Computed values

first-order quasi-harmonic phonons in HSE06 (with r2SCAN's k-mesh correction) predicts that terbium niobate [C2/c] has a fraction of the positive contribution to thermal expansion canceled by modes with negative Grüneisen parameters at room temperature (HSE06) of 0.00 %, a coefficient of thermal expansion α_a at room temperature calculated with the HSE06 hybrid functional of 17.9 ×10⁻⁶ K⁻¹, a HSE06 α_b at room temperature of 13.4 ×10⁻⁶ K⁻¹, an axial TEC (1/c)(dc/dT) at room temperature from HSE06 of -1.9 ×10⁻⁶ K⁻¹, a CLTE in the direction of lowest expansion (HSE06, 300 K) of -15.6 ×10⁻⁶ K⁻¹ and a maximum linear thermal expansion coefficient over all directions at room temperature (HSE06) of 35.0 ×10⁻⁶ K⁻¹.